DFT results

DFT-PBEsol gives ordered PbZr₀.₅Ti₀.₅O₃ (space group No. 107) a length of lattice vector a of 5.669 Å and a c-axis length of 8.295 Å.
DFT-PBEsol predicts that ordered Sc₀.₅Al₀.₂₅In₀.₂₅N (space group No. 8) has a length of lattice vector a of 10.39 Å, a b-axis lattice constant of 3.131 Å, a c-axis length of 5.396 Å, a theoretical density of 5.518 g/cm^3, an average nearest-neighbor distance ⟨d_NN⟩ of 2.153 Å and a β angle of the conventional unit cell of 99.47 degrees.
DFT-PBEsol predicts that chalcopyrite MgSiN2 (space group I-42d) has a length of lattice vector a of 4.609 Å and a c-axis length of 7.994 Å.
DFT-PBE predicts that a Sn dopant on an In site (Sn_In) in InCuTe₂ (space group No. 122) (1 of 8 replaced) has a length of lattice vector a of 6.317 Å, a c-axis length of 12.65 Å, a doped-site bond distance d_avg, averaged over the 4 nearest neighbours of 2.967 Å and a relative change in mean atomic volume of 0.714 %.